Simulation summary

1. hydroxylated wurtzite ZnO(0001), with 5.6 bridging OH per nm², C atom (in C2H6GaO; bonded to 3 H and C) of the adsorbed product of the step O-GaEt2* + H2O → O-GaEt(OH)* + C2H6 (earlier: GaEt3 binds at O-H and loses Et as C2H6), coverage 0.92 per nm²: r2SCAN ΔSCF on r2SCAN+rVV10 geometries (remark: not checked against measurements; the slab has an unscreened polarization field; the product may have lower forms) core-level C 1s binding-energy shift (relative to C bonded to 3 H and C in gaseous GaEt3) -1.79 eV, initial-state part of the C 1s shift (relative to C bonded to 3 H and C in gaseous GaEt3) -0.93 eV, final-state (screening) part of the C 1s shift (relative to C bonded to 3 H and C in gaseous GaEt3) -0.86 eV
2. monoclinic Al<sub>7</sub>BN<sub>8</sub> [Cm], substitutional Mo on the B site, atomically ordered alloy: r2SCAN (remark: this charge state isn't settled) distance from the Mo atom to its nearest neighbour, N (charge 0) 2.09 Å, displacement of the Mo atom from the lattice site (charge 0) 0.28 Å
3. the Al vacancy on Al/Au-terminated P21/m AuAl(10-1), ideal cut, lowest-energy termination, cell with β = 92°: PBEsol (remark: not checked against measurements; a lower form of the defect may exist; may depend on the cell's size; this ideal face wouldn't be stable in equilibrium) effective formation energy (against the bulk, stoichiometric crystal at 300 °C) 0.83 eV
4. (110) face of bare tungsten, ordered monolayer of the amine C10H6F17N (R-NH2 → RNH2*, R = 1H,1H,2H,2H-perfluorodecyl), 3.54 molecules/nm², 1 per cell: rev-vdW-DF2 (remark: this kind of calculation missed its lab check) monolayer thickness (from the uncoated surface's top atom to the molecules', not counting H) 14.6 Å
5. gaseous PS2⁻, anion of: phosphorus disulfide: ωB97M-V//ωB97X-D3(BJ) ground-state spin multiplicity 1
6. aqueous Si-Si bond oxidation reaction SiH<sub>2</sub>F-SiH<sub>3</sub> + H<sub>2</sub>O<sub>2</sub> (cluster model of silicon), stepwise oxidative pathway, 1 M etchant, 3 added explicit waters: PBE0-D3(BJ)/SMD//B3LYP-D4 (remark: this method missed its lab check; the change with temperature is unreliable) log10 of the Eyring rate per bond in s⁻¹ (80 °C, 1 mol/L of etchant) 0.3
7. CH3CCH adsorbed on Si-terminated tetragonal MoSi2(112): rev-vdW-DF2 (remark: this method missed its lab check) adsorption energy (negative if bound) -2.16 eV, formation energy (against CH4(g) and H2(g)) 2.67 eV
8. reaction Al(CH3CH(CH2)CH3)(N(CH3)2)* → Al(CH3CH(CH2)CH3)* + N(CH3)2* on Al/Sc-terminated Al3Sc(111): optB88-vdW//rev-vdW-DF2 (remark: this method puts whole depositions too far uphill) reaction energy (each species adsorbed separately) 0.40 eV
9. gas-phase reaction CH3CCC(CH3)O → CH3CCCO + CH3: ωB97M-V//PBE0-D3(BJ) reaction enthalpy at 298 K 359.6 kJ/mol
10. N-Si2Ga dangling bond near the polar GaN/Si<sub>3</sub>N<sub>4</sub> interfaces, 1.3 Å into the amorphous Si3N4 from interface 1, the Ga face, (0001), of GaN against Si3N4, total charge +1, reaction: N-H + H on an anion → bare N + H2: HISS + transition-state theory with a kT/h prefactor (remark: one path at one site in one model; the bonds that change differ from those named; more than one step, with one saddle converged; a lower spin state wasn't relaxed; no saddle lies above both ends; not checked against measurements) log10 of the zero-point-corrected forward rate per second (at 125 °C) -59.0, log10 of the zero-point-corrected forward rate per second (at 400 °C) -29.4
11. NH adlayer on the N/Ti-terminated TiN(100) surface, 1.07 nm² surface supercell: r2SCAN+rVV10//rev-vdW-DF2 (remark: not checked against measurements; the surface itself rearranges; may be far too high, as forms that rebuild the surface were set aside) mean formation energy per adsorbate (7.5 per nm², against NH3(g) and H2(g)) 0.85 eV
12. tetragonal (P42/nmc) ZrO2 with Sr on 3.12% of the cation sites and compensating vacancies on 1.56% of the O sites, stress-free, one quasi-random Zr31SrO63 cell: HSE06 (remark: the same calculation in r2SCAN+rVV10 missed its lab check; functionals disagree widely) mean static permittivity (at fixed strain) 79.3, lowest principal static permittivity (at fixed strain) 20.9, middle principal static permittivity (at fixed strain) 72.1, highest principal static permittivity (at fixed strain) 144.7
13. clean (111) surface of iridium, C atom (in C6H5CoO; bonded to O and Co, and to Ir of the surface) of the adsorbed product of the step CoCp(CO)2 → Co(C5H5)(CO)* + CO*, adsorbate coverage of 0.98 per nm²: r2SCAN+rVV10 (remark: the product may have lower forms) bond length C-O 1.18 Å, bond length C-Co 1.92 Å, bond length C-Ir (to the surface) 1.96 Å, height above the adsorbate-free surface's top heavy atom 2.1 Å
14. additional F atom in a-Mo<sub>2</sub>C, averaged over cells: r2SCAN (remark: not checked against measurements; a most stable site has a host atom moved to another place, and a lower one may have been missed; an unconverged hop may be higher; a site's energy may be too low, if the glass itself settled; a learned potential made the glass) zero-point correction to the activation energy of diffusion 0.00 eV
15. Ga<sub>2</sub>O<sub>3</sub> in the amorphous state, O atom (bonded to 3 Ga; 3.67 Å from the defect) at an O vacancy (charge +2; the missing O was bonded to 3 Ga; nearest metals Ga at 2.4 Å, Ga at 2.4 Å, Ga at 3.0 Å, Ga at 3.2 Å and Ga at 3.5 Å): r2SCAN (remark: not checked against measurements; a learned potential made the glass; includes a lasting rearrangement of the glass; without the cell's charged background, about 0.2 eV higher per unit of positive charge; with the core hole its sign may differ) initial-state O 1s binding-energy shift (relative to its element's mean in the defect-free film) 0.47 eV, initial-state O 1s binding-energy shift (relative to the same atom without the defect) 0.09 eV
16. clean AlN(10-10) surface after uptake of 4.3 H atoms/nm², surface unit cell of 0.93 nm²: r2SCAN+rVV10 (remark: from a provisional projection) mean ICOHP of the intact back bonds to Al before the modification (surface N bonded to 1 H of the added atoms) -6.81 eV, mean ICOHP of the intact back bonds to Al after the modification (surface N bonded to 1 H of the added atoms) -5.45 eV
17. amorphous SiOₓ with x = 1.5 (modelled as Si44O66), reaction Si-Si + HF → Si-F + H-Si of one molecule with one Si-Si bond, at one 2.33 Å bond picked for a low transition state, with the attacked Si bonded to 2 O and 2 Si, and the leaving Si to 2 O and 2 Si at angles of 101°, 111° and 122° to the bond: PBE0-D3(BJ) on r2SCAN+rVV10 geometries (remark: barely checked against measurements; the glass is a bond-switching model; probably about 0.2 eV too low, to judge by coupled cluster on molecules; the highest of 2 saddles) transition-state energy (relative to the free gas and the empty glass) 0.84 eV, activation barrier (from the molecule's lowest state beside the bond) 1.18 eV
18. the gas-phase dissociation Mg(OH)(OiPr) → Mg(OiPr) + OH: ωB97M-V//ωB97X-D3(BJ) (remark: not checked against measurements) bond dissociation energy at 0 K 4.67 eV
19. isolated neutral I–Hf diatomic system, lowest-energy electronic solution found, vs. two non-interacting atoms: scalar-relativistic LDA (remark: not checked against measurements; lacks spin-orbit coupling, which matters here) interaction energy (1.8 Å apart) 8.448 eV, interaction energy (2 Å apart) 0.838 eV, interaction energy (2.2 Å apart) -2.605 eV, interaction energy (2.4 Å apart) -3.970 eV
20. 3-layer stack of InSe in AbbA CaaC AbbA stacking, bottom-up stacking notation, uppercase anions: LDA (remark: not checked against measurements) valence band maximum relative to the vacuum above -5.629 eV, conduction band minimum relative to the vacuum above -4.814 eV
21. gaseous TeO2F, name: fluorodioxotellurium: CCSD(T)//ωB97X-D3(BJ) adiabatic electron affinity 4.46 eV
22. a-InGaZnO<sub>4</sub> obtained at a quenching rate of 270 K ps⁻¹, Zn atom (bonded to 4 O; 3.95 Å from the defect) at an O vacancy (charge 0; the missing O was bonded to 2 In and 2 Zn; nearest metals Zn at 1.7 Å, In at 1.9 Å, In at 2.1 Å, Zn at 2.6 Å and Zn at 3.2 Å): HSE06 on r2SCAN geometries (remark: such values missed their lab check; a learned potential made the glass) quadrupole coupling C_Q of ⁶⁷Zn 31.0 MHz
23. monoclinic As2Se3 [P21/c], interstitial Al: G0W0 from r2SCAN + r2SCAN+rVV10 relaxation energies (remark: a lower state may be missing; not converged with the cell's size; not checked against measurements) transition level above valence band (+3/+1) 0.69 eV
24. gas-phase reaction Ti(C5Me5)(NMe2)3 → Ti(C5Me5)(NMe2)2 + NMe2: PBE0-D3(BJ) (remark: not checked against measurements) bond dissociation enthalpy at 298 K 248.0 kJ/mol, reaction entropy at 298 K and 1 bar 219 J/(mol K)
25. reactant complex for Al(CH<sub>3</sub>)<sub>3</sub> + cyclo[OSiH<sub>2</sub>OSiH<sub>2</sub>] → Al(OSiH<sub>2</sub>OSiH<sub>2</sub>CH<sub>3</sub>)(CH<sub>3</sub>)<sub>2</sub> in the gas phase, singlet; second reactant: a molecular model of a siloxane ring of two Si; surface modeled: silica: PBE0-D3(BJ)//ωB97X-D3(BJ) (remark: not checked against measurements) enthalpy at 298 K relative to the separated reactants -78.8 kJ/mol
26. Ir/TiN/Ir sandwich with fcc (111) metal and a 3-plane, N-terminated B1 TiN(111) interlayer, bottom-to-top order, 16:13:16 commensurate interface supercell (surface cells per layer), max. strain 0.5%, layer-to-layer twist of close-packed rows 14°, then 14°, top and bottom electrodes aligned: r2SCAN (remark: this method missed its lab check; an idealized interface) work of adhesion (between the TiN and the upper Ir) 2.72 J/m²
27. amorphous HfO2 on amorphous InGa3Zn2O8, Zn atom (bonded to 5 O at 1.96 to 2.20 Å; 2.7 Å into the amorphous InGa3Zn2O8 from the interface) in a stack: HSE06 ΔSCF (remark: atoms' shifts narrowly missed their lab check; one small model of the interface) core-level Zn 2p binding-energy shift (relative to the mean line inside the amorphous InGa3Zn2O8) -0.14 eV
28. α-cristobalite SiO<sub>2</sub>(101) with 4.9 single Si-OH groups per nm², etch step (*CH2)(*O)2SiF + H(g) → (*O)2SiF• + *CH3 (H• breaking the Si-C back bond, from the C side; CH2 in place of one of the site's O neighbours), surface unit cell of 1.63 nm²: transition-state theory on RPBE//r2SCAN+rVV10 (remark: r2SCAN+rVV10 missed its lab check on barriers; semilocal DFT tends to lower or remove radicals' barriers) log10 of the rate of crossing the barrier in s⁻¹ (from the gas at 1 Torr, per free site, 25 °C) -17.6, log10 of the rate of crossing the barrier in s⁻¹ (from the gas at 1 Torr, per free site, 250 °C) -7.9, log10 of the rate of crossing the barrier in s⁻¹ (from the gas at 1 Torr, per free site, 600 °C) -2.7
29. amorphous oxide with a metal composition of In:Ga:Zn = 3:1:1, In atom (bonded to 6 O; 3.61 Å from the defect) at interstitial H (charge -1; as H on metal; nearest metals In at 1.8 Å, Ga at 1.8 Å, In at 3.1 Å, Ga at 3.1 Å and In at 3.4 Å): HSE06 on r2SCAN geometries (remark: such values missed their lab check, which had only other elements; a learned potential made the glass; usually not the lowest form at this charge) quadrupole coupling C_Q of ¹¹⁵In -153 MHz
30. silicon, Zn-vacancy complex, ground-state structure at each charge state q: r2SCAN relaxation volume (charge -1, Fermi level at the valence band top) -24.2 Å³, relaxation volume (charge -1, Fermi level at the conduction band bottom) -21.3 Å³, slope of the formation energy with tensile biaxial strain in the (001) plane (charge -1, Fermi level at the valence band top, minimum over orientations) 176 meV/%, slope of the formation energy with tensile biaxial strain in the (001) plane (charge -1, Fermi level at the valence band top, maximum over orientations) 203 meV/%, slope of the formation energy with tensile strain under uniaxial stress along [110] (charge -1, Fermi level at the valence band top, minimum over orientations) 18 meV/%, slope of the formation energy with tensile strain under uniaxial stress along [110] (charge -1, Fermi level at the valence band top, maximum over orientations) 148 meV/%
31. Cu2O(100) with 5.6 bridging OH per nm² (a model of copper's native oxide), reaction O-[C4H12NSi]* + HfCl4 → O-HfCl3* + [C4H12NSi]Cl at a full inhibitor layer of bis(dimethylamino)dimethylsilane (bound by SiMe2(NMe2)2 + H* → SiC4H12N* + C2H7N; 1.4 per nm²), 1.43 nm² cell, gas at 10 Pa: transition-state theory on rev-vdW-DF2//r2SCAN+rVV10 (remark: not checked against measurements; with estimated vibrations) log10 of the rate constant of the reaction from the adsorbed state in s⁻¹ (250 °C) -5.7
32. (3-dimethylaminopropyl)dimethylindium adsorbed on fluorinated bixbyite In2O3(111), with 10.1 F per nm², coverage 0.56 per nm², reacted: split into InC2H6 (on F and O) and C5H12N (on O), 1 In-C and 1 In-N bonds opened: r2SCAN+rVV10 (remark: not checked against measurements; electrons probably enter the slab's conduction band, so it's sensitive to the cell and method; one of several forms of this termination; other products may be lower) reactive adsorption energy from the gas (negative if exothermic) -2.02 eV